We ran PBEsol on neutral Ga_i in ordered In0.5Ga0.5N (P3m1) (36-atom simulation cell) and found that its largest shift of a host atom is 0.222 Å.